First-principles data

| Compound | Space group | System | Method | Remark | Result |
|---|---|---|---|---|---|
| monoclinic Ca₄IrCu | C2/c, #15 | - | DFT-r2SCAN | - | unit cell dimension a 9.243 Å; lattice parameter b 13.49 Å; c-axis lattice parameter 6.408 Å; crystal density 4.127 g/cm^3; nearest-neighbor distance averaged over all atoms 2.926 Å; β (conventional cell) 123.1 degrees |
| rhombohedral MgHg₂ZnS₄ | R3m, #160 | - | DFT-PBEsol | - | reciprocal of the direction-averaged inverse hole effective mass 0.210 m0; G_VRH 18.47 GPa; Young's modulus (Voigt–Reuss–Hill average) 50.44 GPa; elastic constant C11 91.00 GPa; elastic constant C12 48.51 GPa |
| orthorhombic Au₈AgIn₂ | Immm, #71 | (0 0 1) surface, slab thickness = 17.7 Å | optPBE-vdW | doubtful: it includes the strain energy of another functional's geometry | E_surf 0.80 J m-2 |
| hexagonal LiBC | P6₃/mmc, #194 | Ge on the B site, sublattice concentration 1/18 | DFT-r2SCAN | - | calculated largest gap near E_F 1.038 eV; calculated energy separation between the highest filled and lowest empty states 0.000 eV |
| orthorhombic Y₂GeAs | Cmcm, #63 | (0 0 1) surface, slab thickness = 4.0 Å | DFT-HSE06 | doubtful: this k-mesh is coarse for a metal | E_vac − E_CBM 2.75 eV |
| monoclinic Mg₂Ge₂SbAs₃ | C2, #5 | - | PET-OMat-S+D3(BJ) (machine-learned potential) | - | bulk modulus B_0 52 GPa |
| GaBiTe2 | R-3m | (10-10) surface, 3.8 Å film | DFT (LDA) | doubtful: it includes the strain energy of another functional's geometry | E_surf 0.51 J m-2 |
| trigonal Pt₂AuAg₃ | P3̄m1, #164 | In on the Ag site, sublattice concentration 1/18 | DFT-PBEsol | - | DOS near E_F (about ±0.4 eV) 0.398 states/eV per atom |
| tetragonal CaMgLaAg | P4mm, #99 | (1 1 0) surface, slab thickness = 10.6 Å | mBEEF | doubtful: it includes the strain energy of another functional's geometry | E_surf 0.71 J m-2 |
| perovskite RbCuF₃ | I4/mcm, #140 | - | DFT-r2SCAN | - | DOS near E_F (about ±0.2 eV) 0.259 states/eV per atom |
| tetragonal Mg₃Ru | I4/mmm, #139 | neutral Ru vacancy, ruthenium-rich, 32 atoms/cell | vdW-DF3-opt2 | doubtful: it includes the strain energy of another functional's geometry | defect formation energy 0.31 eV |
| rhombohedral In₃Al₅P₈ | R3m, #160 | Sb on the P site (site 1 of 8), sublattice concentration 1/24 | HSE12 | - | calculated largest gap near E_F 1.627 eV; calculated energy separation between the highest filled and lowest empty states 1.627 eV |